Calculations on Zn substituting for Ga in YRhGa (space group Pnma) (1 in 8) with r2SCAN+SOC (remark: doubtful: it includes the strain energy of another functional's geometry) yield a substitution energy E_sub of 0.65 eV. With r2SCAN, we obtain for Au3Pd4Ti (space group C2/m, monoclinic) a lattice parameter a of 5.709 Å, a b of 5.710 Å and a c lattice constant of 8.281 Å. With r2SCAN+D3(BJ)-ATM, we obtain for Sc2CuGa2 (space group C2/m) a density of electronic states g(E) within roughly 0.4 eV on either side of the Fermi level of 0.583 states/eV per atom. Calculations on the neutral manganese vacancy in FeCr3Mn2O8 (space group R-3m, rhombohedral) (28-atom supercell) with HSE06 yield a total spin magnetic moment of the cell of 11 Bohr magnetons and a maximum site-projected spin moment of 4.197 Bohr magnetons.